First-principles data

1. CaAl4 [I4/mmm], (100) surface plane, slab thickness = 6.4 Å: PBEsol+D4 specific surface energy 1.08 J m⁻²
2. AgCu4Zn5 [P4/mmm], (110) surface plane, slab thickness = 8.1 Å: r2SCAN+SOC (remark: doubtful: it includes the strain energy of another functional's geometry) specific surface energy 1.30 J m⁻²
3. K2PbSnAs2 [P3m1], (11-20) surface plane, slab thickness = 4.2 Å: rev-vdW-DF2 (remark: doubtful: it includes the strain energy of another functional's geometry) specific surface energy 0.40 J m⁻²
4. PtNi2Cu3 [Cm], (010) surface plane, slab thickness = 6.5 Å: HSE06 (remark: doubtful: it includes the strain energy of another functional's geometry) specific surface energy 1.06 J m⁻²